Simulation summary

rev-vdW-DF2 gives the reaction cyclo[C(CHCH)CHCHCHCH]* + O* → cyclo[C(CHC)CHCHCHCH]* + OH* on Ru(0001) a stretched C-H bond length in the TS geometry (bond breaking) of 1.49 Å, a d_TS(H-O), forming bond of 1.27 Å, a modulus of the imaginary harmonic frequency of the transition structure on a rigid slab of 1633 cm^-1, a net adsorbate charge at the transition state from Bader analysis of -1.44 e and a ZPVE correction to the forward barrier height of -0.14 eV.